First-principles data

We ran r2SCAN+rVV10 on the band of the Si-O stretch of O bonded to Ge and Si (mixed with the Ge-O stretch of O bonded to Ge and Si; one mode per cell) at the reacting site after the step O-H* + SiMe3(NMe2) → O-SiMe3* + HNMe2 on Ge(100)-(2×1) surface made up of H–Ge–Ge–OH dimers with all OH groups on one side of the row (1.3 nm² per periodic cell) (remark: the product may have lower forms) and found that its average bond length for the stretching mode is 1.665 Å, its Cartesian interatomic force constant along the bond is 20.1 eV/Å² and its assigned motion's contribution to the vibrational band is 54 %.